At the PBEsol level, Na2LiFeH6 (No. 164) (ferromagnetic alignment) shows a net magnetic moment of 0.10 μB per atom. According to HSE06, BaLaFeTaO6 (No. 8) has a net magnetic moment of 0.40 μB per atom. According to HSE06, Pt5Ni3 (I-4m2) has a net magnetic moment of 0.61 μB per atom. At the LDA level, Ca2CrO4 (I4/mmm) (+4.5% shear strain between [110] and [001]) shows a net magnetic moment of 0.26 μB per atom. According to TM, TiAg5 (No. 123) has a net magnetic moment of 0.19 μB per atom. According to r2SCAN, CrAg2 (I4/mmm) has a net magnetic moment of 0.00 μB per atom. At the r2SCAN level, Hf3FeIr2 (No. 123) (using the Hf3FeCo2 cell parameters) (remark: doubtful) shows a net magnetic moment of 0.28 μB per atom. At the rev-vdW-DF2 level, VSeS (No. 6) shows a net magnetic moment of 0.11 μB per atom.